{"formula": "gaseous GeH3", "case": "name: germyl radical", "xc": "ωB97M-V//ωB97X-D3(BJ)", "Ge 4p component of the MO emptied upon vertical ionization [%]": 79, "H 1s component of the MO emptied upon vertical ionization [%]": 9, "Ge 4s component of the MO emptied upon vertical ionization [%]": 9, "r.m.s. radius of the orbital that loses an electron on vertical ionisation [angstrom]": 1.6}
{"formula": "gaseous GeMe2(SiH3)", "case": "name: dimethyl(silyl)germanium", "xc": "ωB97M-V//ωB97X-D3(BJ)", "Ge 4p component of the MO emptied upon vertical ionization [%]": 69, "H 1s component of the MO emptied upon vertical ionization [%]": 11, "Ge 4s component of the MO emptied upon vertical ionization [%]": 8, "C 2p component of the MO emptied upon vertical ionization [%]": 4, "r.m.s. radius of the orbital that loses an electron on vertical ionisation [angstrom]": 1.9}
{"formula": "gaseous GeHMe", "case": "name: hydrido(methyl)germanium", "xc": "ωB97M-V//ωB97X-D3(BJ)", "Ge 4p component of the MO emptied upon vertical ionization [%]": 51, "Ge 4s component of the MO emptied upon vertical ionization [%]": 20, "C 2p component of the MO emptied upon vertical ionization [%]": 13, "H 1s component of the MO emptied upon vertical ionization [%]": 12, "r.m.s. radius of the orbital that loses an electron on vertical ionisation [angstrom]": 1.7}
{"formula": "gaseous GeHEt", "case": "name: ethylhydridogermanium", "xc": "ωB97M-V//ωB97X-D3(BJ)", "Ge 4p component of the MO emptied upon vertical ionization [%]": 50, "C 2p component of the MO emptied upon vertical ionization [%]": 18, "Ge 4s component of the MO emptied upon vertical ionization [%]": 17, "H 1s component of the MO emptied upon vertical ionization [%]": 11, "r.m.s. radius of the orbital that loses an electron on vertical ionisation [angstrom]": 1.8}